Calculated properties

According to r²SCAN+rVV10, In3Al2BiSb4 (R3m) has an E_compound − E_competing phases of 26 meV/atom.
At the r²SCAN+D4 level, HgV2O6 (C2/m) shows an E_compound − E_competing phases of -14 meV/atom.
According to r²SCAN, BeGaBO4 (R3) has an E_compound − E_competing phases of 16 meV/atom.
According to r²SCAN, Ru5Os4Ga3Al3Si9 (P-1) has an E_compound − E_competing phases of 11 meV/atom.
According to r²SCAN, Ag6PbSnGe6Si2P12 (Cm) has an E_compound − E_competing phases of 0 meV/atom.
At the r²SCAN level, HfTa2ReOsB2 (Amm2) shows an E_compound − E_competing phases of 63 meV/atom and a density of states at the Fermi energy of 0.24 per eV per atom.
According to r²SCAN, Li3Mn3Sn2 (Cmmm) has an E_compound − E_competing phases of 63 meV/atom and a density of states at the Fermi energy of 0.21 per eV per atom.
According to r²SCAN, CsMg6Al5Te14 (P1) has an E_compound − E_competing phases of -4 meV/atom.
At the r²SCAN+U level, CuBe3AlO5 (R3m) shows an E_compound − E_competing phases of 7 meV/atom.
At the r²SCAN+U level, Ni7O8 (Cmmm) shows an E_compound − E_competing phases of 23 meV/atom.
According to r²SCAN+rVV10, Sb2SiO5 (C2/c) has an E_compound − E_competing phases of 27 meV/atom.
According to r²SCAN, Cu7Zn2Al (Cmmm) has an E_compound − E_competing phases of 4 meV/atom and a density of states at the Fermi energy of 0.27 per eV per atom.